Calculated properties

HSE06+MBD-FI (on r2SCAN+rVV10's structures) predicts that BaSnF4 [P4/nmm, no. 129] (scheme: MBD-FI, parts: layers) has an exfoliation energy in HSE06+MBD-FI of 17.5 meV/Å².